{"compound": "GeN2OSi", "space_group": "P21, No. 4", "system": "+1.2% equibiaxial strain in (001)", "method": "DFT (PBEsol)", "conduction-band effective mass [mₑ]": 0.42}
{"compound": "MoReS4", "system": "sheet, -1.5% biaxial strain in its plane", "method": "LDA (VWN)", "density of states within about 0.2 eV of the Fermi energy [states/eV per atom]": 0.503}